DFT results

Formula; Symmetry; System; Theory; Remark; Result
antipolar orthorhombic (Pbca) HfO2 with Gd on 12.5% of the cation sites and compensating vacancies on 3.12% of the O sites; -; clamped to the polar phase's (001) plane at -2% biaxial strain, in its own lowest orientation, one quasi-random Hf28Gd4O62 cell; LDA; not checked against measurements; energy difference from the polar Pca2_1 film, E − E_film(Pca2_1) -33.2 meV per formula unit
amorphous HfO2 surface at a coverage of 6.7 OH per nm²; -; "C atom (in a molecule with no bond to the surface; bonded to O and Mo; one of 6 alike) of intact adsorbed Mo(CO)6, 0.84 nm⁻² coverage"; r²SCAN on r²SCAN+rVV10 geometries; "one small patch, and a learned potential made the glass; less sure, as electrons probably drifted into a level that the hole pulls down"; "C Bader charge (core-hole state, incl. hole charge) 0.41 e; change in adsorbate Bader electron population from the ground state to the core-hole state (overestimates electron transfer) 0.06"
SiHCl2 adsorbed on Si-terminated MnP-type RhSi(011) (axes b < a < c) precovered with 8.8 Cl per nm²; -; 1.58 nm² cell; r²SCAN+rVV10//rev-vdW-DF2; "the same calculation in rev-vdW-DF2 missed its lab check on clean surfaces; the layer rearranges into a higher form than its reference, and a lower one may exist; an adsorbed state may be short-lived"; "ΔE_f (vs. HCl(g), SiH4(g), H2(g)) -2.06 eV; coverage-induced change in adsorption energy from the clean surface (positive if weaker) 1.17 eV"
2H-AlN; -; H–Ti complex (H_i–Ti_Al), net spin moment: 1 μB for charge +1, 0 μB for charge 0, metastable defect configuration for charge 0; HSE06; "one charge is never the lowest (negative U); a lower electronic state was found; such values missed their lab check"; "lattice relaxation energy in charge state +1, starting from the relaxed structure of charge state 0 0.94 eV; S_HR in charge state +1, from the geometry of charge state 0 20; effective mode energy in charge state +1, one-dimensional +1/0 configuration coordinate 41 meV; lattice relaxation energy in charge state 0, starting from the relaxed structure of charge state +1 0.72 eV; S_HR in charge state 0, from the geometry of charge state +1 14; effective mode energy in charge state 0, one-dimensional +1/0 configuration coordinate 42 meV"
monoclinic Ga2O3; -; Zn–In complex (Zn_Ga–In_Ga), charge -1, on the Ga site with 6 O at 1.94 to 2.07 Å, atom: In with 6 O at 2.09 to 2.21 Å, part of the defect; r2SCAN; -; ground-state Bader charge of In 1.97 e
zb-ZnS(110), bare; -; "etch step *SH + *SH → *S + H2S(g) (H2S forming from SH and a neighbouring SH; once the site has reacted with 2 HBr), in-plane supercell area: 1.22 nm2"; transition-state theory on RPBE//r²SCAN+rVV10; "not checked against measurements; the initial surface may have a lower form"; "log10 of the first-order rate constant k (s⁻¹) for crossing the barrier at 25 °C -3.2; log10 of the first-order rate constant k (s⁻¹) for crossing the barrier at 250 °C 3.9; log10 of the first-order rate constant k (s⁻¹) for crossing the barrier at 600 °C 7.6"
interstitial H near SiO2 on polar GaN faces; -; 1.6 Å into the amorphous SiO2 from interface 1, the Ga face, (0001), of GaN against SiO2, bonded to 1 O at charge +1, bonded to 1 Ga at charge -1; HSE06; "one site in one model; the H stays a proton, with its electrons on the stack's own atoms; this method missed its lab check"; a_iso (69Ga, atom with the most spin, q = 0) 3363.1 MHz
zero-bias MIM junction of FE HfO2(001) (Pca2_1) with W(110) on both sides; -; 8 cation planes thick, bcc W strained to fit the film, abrupt single-domain model, polarization counted from cubic fluorite, with 1/2 H added for each outermost cation at its top interface; LDA on r²SCAN+rVV10 geometries; not checked against measurements; "change in mean electron barrier of both interfaces on polarization reversal (P_up − P_down) -0.14 eV; excess energy of the P↑ state over the P↓ state -0.11 J/m²"
the reaction SiIN(CH3)2* → N(CH3)2* + SiI* on Si-terminated Mo5Si3(110); -; -; rev-vdW-DF2; this method missed its lab check; energy barrier for the surface reaction from the adsorbed initial state 0.90 eV
α-quartz SiO2; P3221; Al–Al complex (Al_Si–Al_Si), most stable geometry for each charge state; HSEsol; not checked against measurements; "defect relaxation volume for q = 0 25.1 Å³; slope of the defect formation energy versus biaxial strain in the (001) plane (tensile positive) for charge state 0 -136 meV/%; strain derivative of the defect formation energy for uniaxial stress along [100] (tensile strain positive), charge state 0, minimum over defect orientations -86 meV/%; strain derivative of the defect formation energy for uniaxial stress along [100] (tensile strain positive), charge state 0, maximum over defect orientations -18 meV/%"
transition state for the gas-phase ligand-exchange reaction SnCl2 + SiH(CH3)3 → SnHCl + SiCl(CH3)3; -; singlet pathway; ωB97X-D3(BJ); -; "d(Si–Cl) of the forming bond 2.46 Å; Mayer bond order of the developing silicon–chlorine bond 0.52"
IrAl(001)/BaTiO3(001)/IrAl(001) capacitor (P4mm film, Ir-terminated electrodes) under short-circuit boundary conditions; -; monodomain ferroelectric of 17 cation planes with TiO2 terminations, CsCl-type IrAl epitaxially strained to it, atomically sharp interfaces; self-consistent HSE06 on r²SCAN+rVV10 geometries; "the same calculation in HSE06 missed its lab check; the electrode is strained by up to 6.2%; carriers spilled into the film in r2SCAN+rVV10, so barriers and fields reflect a pinned band edge, not the interface; a hybrid is unreliable in the metal"; "electron Schottky barrier height with polarization pointing away from the interface 0.70 eV; electron injection barrier at the electrode to which the polarization points -0.19 eV; hole Schottky barrier height with polarization pointing away from the interface 2.62 eV; hole barrier height for polarization directed toward the interface 3.51 eV"